DFT results

B2GP-PLYP-D3(BJ)//ωB97X-D3(BJ) gives gaseous 1,3,5-C6H3F3 (name: 1,3,5-trifluorobenzene) (remark: not checked against measurements; the ion is at best metastable) a negative-ion vertical detachment energy of 0.45 eV.